[rev-vdW-DF2] B2 adsorbate on Ir(211): shortest bond from adsorbate B to surface Ir = 1.95 Å, B-B bond length within the adsorbate = 1.61 Å
[HSE06-D3(BJ)//r2SCAN+rVV10 with a ωB97M-V cluster correction] (100) germanium with a 2×1 dimer reconstruction and every dimer atom singly Br-terminated, etch step (*Ge)2(*GeBr)GeBr + Br2(g) → (*Ge)2GeBr2 + *GeBr2 (Br2 breaking the Ge-Ge dimer bond), in-plane cell area of 1.28 nm² (remark: r2SCAN+rVV10 missed its lab check on barriers; a lower path may exist): activation barrier (from the adsorbed state) = 0.75 eV, transition-state energy (relative to the separated reactants) = 0.53 eV, reverse barrier = 0.98 eV, overall barrier (largest rise from any state to a later one) = 0.90 eV
[HSE06 on r2SCAN geometries] InGaZnO₄ in the amorphous state, O atom (bonded to 2 In and 2 Zn; 2.77 Å from the defect) at interstitial H (charge -1; as H on metal; nearest metals In at 1.8 Å, In at 2.0 Å, Ga at 2.7 Å, Zn at 2.7 Å and Zn at 3.0 Å) (remark: such values missed their lab check; a learned potential made the glass; usually not the lowest form at this charge; includes a lasting rearrangement of the glass; the sign means little, as η is near 1): quadrupole coupling C_Q of ¹⁷O = -3.65 MHz
[r2SCAN with semicore states] amorphous InGaZnO_x (In/Ga/Zn molar ratio 1/1/4), Zn atom (bonded to 4 O at 1.92 to 2.08 Å), melt-quench model no. 4, without defects (remark: such values missed their lab check; a learned potential made the glass): quadrupole coupling C_Q of ⁶⁷Zn = 21.0 MHz